| Crystal | Case | Theory | Remark | Result |
|---|---|---|---|---|
| amorphous Al2O3 film surface with an areal OH density of 7.2/nm² | reaction Mo(MeCp)(CO)2(NO) → Mo(MeCp)(CO)(NO)* + CO (Mo(MeCp)(CO)2(NO) = dicarbonyl(methylcyclopentadienyl)(nitrosyl)molybdenum), 1.11 nm² supercell, gas pressure 10 Pa | transition-state theory on rev-vdW-DF2//r²SCAN+rVV10 | this method missed its lab check on sticking probabilities; one patch of a glass that a learned potential made; the slab has a lower form | log10 of the net rate per site in s⁻¹, ignoring competing reactions (150 °C) -7.6; log10 of the net rate per site in s⁻¹, ignoring competing reactions (250 °C) -6.6; log10 of the net rate per site in s⁻¹, ignoring competing reactions (350 °C) -6.0; log10 of the net rate per site in s⁻¹, ignoring competing reactions (450 °C) -5.5 |
| a-InGaZnO4 | O atom (bonded to 1 In and 3 Zn; 3.28 Å from the defect) at an O vacancy (charge 0; the missing O was bonded to 1 In and 3 Zn; nearest metals In at 1.6 Å, Zn at 1.8 Å, Zn at 2.2 Å, Zn at 2.6 Å and In at 3.2 Å) | r²SCAN | such values missed their lab check; a learned potential made the glass | quadrupole coupling C_Q of ¹⁷O -2.71 MHz; field-gradient asymmetry η 0.39 |
| EtOH adsorbed on Co(0001), with a full layer of H in fcc hollows | coverage 1.19 per nm², intact | vdW-DF2 | not checked against measurements | adsorption energy (negative if bound) -0.29 eV |
| F segregated at the Σ3 (112)[1-10] symmetric tilt grain boundary in fcc Cu | one segregated atom for every 0.63 nm² of boundary | r²SCAN | only its sign was checked against measurements | Rice-Wang change in the work of separation per solute atom (negative if embrittling) (solute left where the cleavage finds it) -1.68 eV; change in the work of separation per area (solute left where the cleavage finds it) -0.43 J/m² |
| a-In2O3 | O atom (neighbours In at 2.07 Å (which has 5 O), In at 2.08 Å (6 O), In at 2.10 Å (5 O); 2.94 Å from the defect) at an O vacancy (charge +2; the missing O was bonded to 3 In; nearest metals In at 2.4 Å, In at 2.6 Å, In at 2.8 Å, In at 3.8 Å and In at 3.9 Å), broadened by 1 eV, energy scale aligned to the experimental peak of ZnO | r²SCAN with half a core hole | not checked against measurements; a learned potential made the glass | peak cross-section of the O K-edge absorption (1st of 4 peaks) 0.97 Mb; peak cross-section of the O K-edge absorption (2nd of 4 peaks) 0.82 Mb; peak cross-section of the O K-edge absorption (3rd of 4 peaks) 0.76 Mb; peak cross-section of the O K-edge absorption (4th of 4 peaks) 0.68 Mb |
| MoOCl4 adsorbed on TiN(111), with a full layer of NH in the places of the next N | coverage 1.08 per nm², intact | r²SCAN+rVV10 | an idealized termination | shortest hydrogen bond (N-H···Cl, from the surface's H to the acceptor) 2.46 Å; largest change in Mo-Cl bond length on adsorption 0.078 Å; largest change in Mo-O bond length on adsorption -0.007 Å |
| zinc-blende Si0.5Ge0.5 | diffusion of interstitial Br, an ordered alloy, path: the lowest for long-range travel, charge -1 | GGA-PBEsol | a rival form or path lies close; not checked against measurements | migration volume (positive if pressure raises the barrier) 0.9 Å³; slope of the migration barrier with tensile biaxial strain in the (001) plane (minimum over orientations) -38 meV/%; slope of the migration barrier with tensile biaxial strain in the (001) plane (maximum over orientations) 59 meV/%; slope of the migration barrier with tensile strain under uniaxial stress along [110] (minimum over orientations) -47 meV/%; slope of the migration barrier with tensile strain under uniaxial stress along [110] (maximum over orientations) 76 meV/% |
| a single Mo adatom on one layer of pseudomorphic Ag on Pt(111) | - | transition-state theory on PBEsol | not checked against measurements; the added element's arrangement is assumed; only a scale, as the barrier is under 3 kT | rate per path of hopping in the easiest direction (25 °C) 2.3e+11 s⁻¹; rate per path of hopping in the easiest direction (100 °C) 3.3e+11 s⁻¹; rate per path of hopping in the easiest direction (250 °C) 5e+11 s⁻¹; rate per path of hopping in the easiest direction (400 °C) 6.2e+11 s⁻¹ |
| CH2C(OH)CHCO_ads on rhodium (111) | - | r²SCAN+rVV10//rev-vdW-DF2 | the same calculation in rev-vdW-DF2 missed its lab check on binding energies; the slab's lower magnetic state isn't used | harmonic free energy of adsorption at 10 Pa (200 °C) -2.07 eV; harmonic free energy of adsorption at 10 Pa (300 °C) -1.75 eV; harmonic free energy of adsorption at 10 Pa (400 °C) -1.44 eV |
| a free-standing (001) film of 6 cation layers cut from monoclinic (P21/c) Hf0.5Zr0.5O2 | Hf and Zr in alternate planes, with 1 H2O taken up on each face per 27 Å² cell | r²SCAN+rVV10 | not checked against measurements; sensitive to the arrangement of H | spacing between cation layers 1 and 2 (counted from the face with the higher vacuum level) 2.623 Å; spacing between cation layers 2 and 3 (counted from the face with the higher vacuum level) 2.615 Å; spacing between cation layers 3 and 4 (counted from the face with the higher vacuum level) 2.617 Å; spacing between cation layers 4 and 5 (counted from the face with the higher vacuum level) 2.614 Å; spacing between cation layers 5 and 6 (counted from the face with the higher vacuum level) 2.623 Å |
| [WF5(OH)] = [WOF5]⁻ + H⁺ in aqueous solution | - | ωB97M-V/SMD//B3LYP-D4 with no outer waters and a literature proton hydration energy | this method missed its lab check; the method's mean absolute error on like measurements is 4.1 log units | pKa at 25 °C -18.9; standard Gibbs energy of reaction at 25 °C -107.6 kJ/mol |
| SiO2(101) surface (α-cristobalite) bearing 4.9 OH/nm² as single silanols | reaction O-Hf(NEtMe)3* + H2 → O-HfH(NEtMe)2* + HNEtMe (co-reactant's ligand exchange; following O-H* + Hf(NEtMe)4 → O-Hf(NEtMe)3* + HNEtMe; the grafted Hf is bonded to one O and one OH of the surface), 1.63 nm² supercell | rev-vdW-DF2//r²SCAN+rVV10 | r2SCAN+rVV10 missed its lab check on barriers; a lower path may exist | activation barrier (from the adsorbed state) 1.10 eV; transition-state energy (relative to the separated reactants) 1.00 eV; reverse barrier (from the adsorbed products) 0.62 eV; overall barrier (largest rise from any state to a later one, desorption included) 1.15 eV |